We ran optB88-vdW//rev-vdW-DF2 on CH4 adsorbed on the silicon-terminated (021) face of the C49 polymorph of TiSi2 (a axis shortest, b axis longest) (remark: the same calculation in rev-vdW-DF2 missed its lab check on binding energies) and found that its Gibbs adsorption energy within the harmonic approximation at 200 °C and 10 Pa is 0.64 eV, its Gibbs adsorption energy within the harmonic approximation at 300 °C and 10 Pa is 0.80 eV and its Gibbs adsorption energy within the harmonic approximation at 400 °C and 10 Pa is 0.94 eV.
When layered hexagonal (held flat) AlN with Be on 16.7% of the cation sites and Hf on 16.7% of the cation sites (stress-free, one quasi-random Al32Be8Hf8N48 cell) is calculated with r2SCAN+rVV10 (remark: not checked against measurements), the lattice parameter a is 3.306 Å and the c-axis lattice parameter is 4.319 Å.
We ran ωB97M-V//r2SCAN+rVV10 on the reaction O-H* + HfCp(NMe2)3 → O-Hf(C5H5)(NMe2)2* + HNMe2 (HfCp(NMe2)3 = (cyclopentadienyl)tris(dimethylamido)hafnium) at a full inhibitor layer of 3-hexyne (bound by hexyne + H* → C6H11*; 2.5 per nm²) on amorphous HfO2 with 6.7 OH per nm² (1.19 nm² cell) (remark: not checked against measurements; a surface atom is drawn up, over an unknown barrier; one patch of a glass that a learned potential made) and found that its E(adsorbed products) − E(separated reactants) is 0.29 eV and its ΔE_r for non-interacting reactants going to non-interacting products is -0.01 eV.
We ran transition-state theory on HSE06-D3(BJ)//r2SCAN+rVV10 on the reaction O-[C10H23Si]* + Ru(EtCp)2 → O-Ru(EtCp)* + [C10H23Si]EtCp (Ru(EtCp)2 = bis(ethylcyclopentadienyl)ruthenium) at a full inhibitor layer of (dimethylamino)dimethyl(octyl)silane (bound by SiMe2(nOct)(NMe2) + H* → SiC10H23* + C2H7N; 0.7 per nm²) on methylated a-SiO2 slab modeling SiOCH, bearing 2.8 Si-CH3 groups and 1.4 OH groups per nm² (1.45 nm² periodic slab, gas held at 10 Pa) (remark: not checked against measurements; a higher saddle may lie on the way; from a constrained structure, not a true saddle; one patch of a glass that a learned potential made; the slab may have a lower form; with estimated vibrations) and found that its log10 of the net rate per site in s⁻¹ at 150 °C, ignoring competing reactions is -41.6, its log10 of the net rate per site in s⁻¹ at 250 °C, ignoring competing reactions is -32.7 and its log10 of the net rate per site in s⁻¹ at 350 °C, ignoring competing reactions is -26.8.
We ran HSE06 on r2SCAN geometries on InAs (F-43m) with Mg on 3.12% of the In sites (5.6×10²⁰ cm⁻³) (periodic array of neutral dopants, at the undoped r2SCAN+rVV10 lattice, no spin-orbit coupling) (remark: not checked against measurements) and found that its doped-to-undoped band velocity ratio at the Fermi surface, corrected for supercell band folding is 0.98, its spectral weight of the band crossing E_F after unfolding is 99 %, its Mg contribution to the band at the Fermi level is 0.3 % and its pre-doping band weight on the replaced atom at E_F is 0.8 %.
When gaseous TiF4(py) (name: tetrafluoro(pyridine)titanium) is calculated with ωB97X-D3(BJ), the min. Ti-F distance (centre to ligand) is 1.764 Å, the largest Ti–F separation between centre and ligand is 1.775 Å, the Ti–N distance is 2.301 Å, the minimum F-Ti-F angle is 97 degrees, the largest F–Ti–F bond angle is 121 degrees and the F-Ti-N bond angle (min.) is 82 degrees.
When interstitial Zn in c-silicon (net magnetization 1 μB (q = +1), 0 μB (q = 0)) is calculated with DD-r2SCAN (remark: such values missed their lab check), the spectral width of the emission at T = 0 K (e⁻ capture, initial q = +1) is 0.04 eV and the full width at half maximum of the emission band at 0 K for hole capture at charge 0 is 0.05 eV.
We ran RPBE on r2SCAN+rVV10 geometries on a shorted capacitor of wurtzite Al0.67Sc0.33N (0001) between Pt(111) electrodes (8 cation planes thick, ordered alloy with zigzag chains of the rarer cation, fcc Pt strained to fit the film, abrupt single-domain model, with 2/3 N added for each outermost cation at its top interface, at the top electrode) (remark: the same calculation in r2SCAN+rVV10 missed its lab check; an electrode reconstructed; includes any change in the interface's bonding) and found that its change in electron Schottky barrier height on polarization reversal (P away from minus toward the electrode) is 0.12 eV.
When a Ga atom (bonded to 4 O at 1.79 to 1.86 Å) in amorphous InGaZnO_x (In/Ga/Zn molar ratio 1/4/1) (melt-quench model no. 2, without defects) is calculated with HSE06 on r2SCAN geometries (remark: such values missed their lab check; a learned potential made the glass; the sign means little, as η is near 1), the ⁷¹Ga quadrupolar coupling constant C_Q is -18.4 MHz.
We ran r²SCAN on a Ge monovacancy adjacent to an As-for-Ge substitution in tetragonal germanium dioxide (charge state -3) (remark: such values missed their lab check) and found that its mean initial-state O 1s binding energy shift of 2 atoms at 1.3 Å from the defect centre, relative to the pristine crystal is -1.92 eV, its O 1s BE(defective) − BE(pristine), initial state only, 2-atom mean for the lower-valued of 2 kinds of site at 2.4 Å from the defect centre is -2.40 eV, its mean O 1s BE shift vs. defect-free bulk in the initial-state approximation (2 atoms 2.4 Å from the defect centre, higher-valued of 2 groups at this distance) is -0.55 eV, its mean initial-state Ge 2p binding energy shift of 2 atoms at 3.1 Å from the defect centre, relative to the pristine crystal is -0.90 eV, its O 1s BE(defective) − BE(pristine), initial state only, 2-atom mean for the lower-valued of 2 kinds of site at 3.1 Å from the defect centre is -2.84 eV and its mean O 1s BE shift vs. defect-free bulk in the initial-state approximation (2 atoms 3.1 Å from the defect centre, higher-valued of 2 groups at this distance) is -0.50 eV.
When Mn at a substitutional site in alpha-germanium is calculated with HSE06 (remark: a charge may not be stable; a further charge may be stable; this method missed its lab check), the lower limit of the stable charge states is -2 e.
We ran rev-vdW-DF2 on the reaction SiH2OCH3* → SiHOCH3* + H* on Si-terminated ZrSi2(021) (axes c < a < b) (remark: this method missed its lab check) and found that its activation barrier relative to the adsorbed reactant is 0.51 eV.
We ran r2SCAN+rVV10 on the reaction MoO2Cl2 → MoOCl2* + O* at a full inhibitor layer of pyridine (bound by pyridine → C5H4N* + ½ H2; 4.7 per nm²) on W(110) (clean surface) (slab cell with a surface area of 1.48 nm²) (remark: the inhibitors move aside, over an unknown barrier) and found that its d_TS(Mo–O), reacting atoms is 2.76 Å, its d_TS(Mo–W), reacting atoms is 4.08 Å and its d_TS(O–W), reacting atoms is 3.21 Å.
When Pca2_1 HfO2:Zr (50% of cation sites) with the dopants placed in successive adjacent cation planes perpendicular to the polar phase's c axis (Hf16Zr16O64 cell relaxed to zero stress, spatially uniform P reversal passing through the tetragonal configuration) is calculated with PBEsol (remark: not checked against measurements), the polarisation switching barrier is 58.4 meV per formula unit, the energy of the polarization-reversed state with respect to the starting state, for a fixed dopant arrangement is 0.0 meV per formula unit and the spontaneous polarization P_s (half the switched charge along c) is 54.4 μC cm⁻².
We ran harmonic transition-state theory on optB88-vdW//rev-vdW-DF2 on the step in which adsorbed CoCl2 and adsorbed Al react to give adsorbed AlCl and adsorbed CoCl on Co(0001) (remark: the same calculation in rev-vdW-DF2 missed its lab check on barriers; the saddle has no imaginary mode on a rigid slab; the saddle is only one stage's, and another may be higher; DFT didn't follow the whole path) and found that its 200 °C forward rate constant per site at unit coverages, log10(k/s⁻¹) is 12.1, its 300 °C forward rate constant per site at unit coverages, log10(k/s⁻¹) is 12.2, its 400 °C forward rate constant per site at unit coverages, log10(k/s⁻¹) is 12.3 and its log10 of the reverse rate constant in s⁻¹ at 300 °C, per site at unit coverages is 7.7.
When an H atom (neighbours Zn at 1.63 Å (which has 3 O), Zn at 1.71 Å (3 O); nearest O at 2.60 and 2.69 Å) at interstitial H (charge -1; as H on metal; nearest metals Zn at 1.6 Å, Zn at 1.7 Å, Zn at 2.5 Å, Zn at 2.9 Å and Zn at 3.1 Å) in a-InGaZnO4 at a low density of 5.53 g/cm³ is calculated with LAK on r2SCAN geometries (remark: such values missed their lab check, which had only other elements; a learned potential made the glass; usually not the lowest form at this charge; includes a lasting rearrangement of the glass), the quadrupolar coupling C_Q(²H) is 0.054 MHz and the asymmetry parameter of the nuclear quadrupole interaction is 0.71.
When the step in which adsorbed CH2C(CH)CH2 and adsorbed O react to give adsorbed CH2C(C)CH2 and adsorbed OH on Ru(0001) is calculated with RPBE//rev-vdW-DF2, the activation energy relative to the separately adsorbed reactants is 1.47 eV.
When an O atom (bonded to 1 In and 2 Ga at 1.84 to 2.15 Å) in a-InGaO (In:Ga = 1:5) (melt-quench model no. 2, without defects) is calculated with r²SCAN (remark: such values missed their lab check; a learned potential made the glass), the electric quadrupole coupling constant C_Q of the O-17 nucleus is 4.59 MHz and the asymmetry parameter of the nuclear quadrupole interaction is 0.68.
When an O atom (bonded to 2 Ga and 1 Zn; to 3 Ga and 1 Zn without the defect; 2.02 Å from the defect) at interstitial H (charge -1; as a hydroxyl; nearest metals Ga at 2.4 Å, Ga at 2.6 Å, Ga at 2.6 Å, Ga at 2.8 Å and Zn at 2.8 Å) in amorphous Ga-Zn oxide (Ga:Zn = 5:1) is calculated with r²SCAN (remark: not checked against measurements; a learned potential made the glass; it may ionize in a larger cell; metals trap two of the electrons, and in HSE06 such forms are almost never as stable as charge +1; includes a lasting rearrangement of the glass; without the cell's charged background, about 0.2 eV higher per unit of positive charge; with the core hole its sign may differ), the O 1s binding energy shift in the initial-state approximation, relative to the O mean in the pristine film is -0.16 eV and the initial-state chemical shift of the O 1s XPS binding energy from the same atom's defect-free value is -1.10 eV.
When the Ia-3 phase of In2O3 in which zirconium substitutes for 6.25% of the indium atoms (1.9×10²¹ dopants per cm³) (ordered neutral dopants, site CN = 6 (O neighbors), undoped-host lattice (r2SCAN), site sym. 2, w/o SOC) is calculated with HSE06 on r2SCAN geometries (remark: not checked against measurements; another form is close in energy, and other methods may prefer it), the electron Fermi energy (E_F − E_c) with the donors replaced by host atoms and their electrons compensated by jellium is 1.774 eV.
We ran r²SCAN on an O atom (neighbours Ga at 1.92 Å (which has 4 O), Ga at 1.93 Å (6 O), In at 2.23 Å (4 O), In at 2.62 Å (7 O); 2.34 Å from the defect) at an O vacancy (charge 0; the missing O was bonded to 2 In and 1 Ga; nearest metals In at 1.5 Å, In at 1.8 Å, Ga at 1.9 Å, Ga at 3.5 Å and In at 3.6 Å) in a-InGaO (In:Ga = 2:1) (remark: not checked against measurements; a learned potential made the glass; with the core hole its sign may differ) and found that its O 1s binding energy shift in the initial-state approximation, relative to the O mean in the pristine film is -0.11 eV and its initial-state chemical shift of the O 1s XPS binding energy from the same atom's defect-free value is 0.46 eV.
We ran ωB97M-V with measured sublimation enthalpies and rev-vdW-DF2's formation energy of the solid on the reaction ScCp3(g) + 5/2 [AlI3]2(g) + 8 H2(g) → Al3Sc(s) + 2 AlCp(g) + CpH(g) + 15 HI(g) (remark: this method missed its lab check) and found that its ΔH(298 K) of reaction is 19.24 eV.
When W3Ni2N [P4132] (r2SCAN structure) is calculated with r2SCAN with spin–orbit coupling + Boltzmann transport with a constant mean free path (remark: the same calculation in r2SCAN missed its lab check), the apparent carrier concentration from the magnitude of the mean Hall coefficient at 295 K is 3.10 ×10²² cm⁻³ and the Hall mobility per nm of mean free path at 295 K is 0.469 cm²/Vs.
We ran r2SCAN+rVV10 on tetragonal (P42/nmc) Hf0.5Zr0.5O2 with Si on 3.12% of the cation sites and uncompensated vacancies on 1.56% of the O sites (stress-free, one quasi-random Zr16Hf15SiO63 cell) and found that its mean Si charge state from Bader partitioning, positive for electron loss is 3.30 e, its mean Hf charge state from Bader partitioning, positive for electron loss is 2.74 e, its mean Zr charge state from Bader partitioning, positive for electron loss is 2.62 e and its mean O charge state from Bader partitioning, positive for electron loss is -1.37 e.
We ran PBEsol on interstitial H diffusion in wurtzite beryllium oxide (path: the lowest for long-range travel within one plane, charge -1) (remark: not checked against measurements) and found that its migration barrier is 1.35 eV, its migration volume (positive if pressure raises the barrier) is 3.6 Å^3, its rate of change of the diffusion barrier with equibiaxial tensile strain in the (001) plane is -5 meV/%, its lowest (signed) strain coefficient of the migration energy among orientations, under uniaxial tension along [100] is -2 meV/% and its max. dE_m/dε over orientations (uniaxial stress ∥ [100], tensile ε > 0) is -1 meV/%.
We ran PBEsol on Al-site W at the [1-10] symmetric tilt Σ3 (111) grain boundary in CsCl-type RhAl (one segregated atom for every 0.61 nm² of boundary) (remark: not checked against measurements; the fracture surfaces are metastable) and found that its free-surface minus interface segregation energy per solute atom (Rice-Wang, negative = embrittling), with the solute at its as-cleaved surface site is -0.99 eV.
When the gas-phase dissociation AlH(NH2)⁺ → AlH + NH2⁺ is calculated with ωB97M-V//ωB97X-D3(BJ) (remark: not checked against measurements), the dissociation energy D_0 is 7.32 eV.
We ran RPBE//rev-vdW-DF2 on dissociation of adsorbed SiHI3 into SiI3* and H* on Si-terminated NbSi2(10-12) (remark: the path may rise further; only an estimate, as no saddle converged) and found that its apparent activation barrier, referenced to the gas-phase reactant is 0.20 eV.
When the neutral complex [BF2(OH)(H2O)] in water (T-4 geometry, singlet spin state) is calculated with B3LYP-D4/C-PCM with no outer waters, the O-H bond distance (most positive H) is 0.976 Å, the zero-point energy is 128.7 kJ/mol and the co-ordination number of the boron centre is 4.
When a TiN(001)/a-Al2O3/TiN(001) stack with 5.2 additional O atoms per nm² is calculated with HSE06 (remark: one small model of the interface), the number of electrons gained by the electrode per unit interface area from Bader analysis is -5.31 per nm².
We ran RPBE//rev-vdW-DF2 on hydrogen loss from EtCp on Mo(110) (EtCp_ad → cyclo[C(CHCH3)CHCHCHCH]_ad + H_ad) (remark: not checked against measurements) and found that its reaction energy with each species adsorbed separately is -0.25 eV.
We ran r2SCAN+rVV10//rev-vdW-DF2 on CH3CCHC(ads) → CH2CCHC(ads) + H(ads) on the Rh(111) surface (remark: not checked against measurements; the slab's lower magnetic state isn't used) and found that its reaction energy with each species adsorbed separately is -0.29 eV.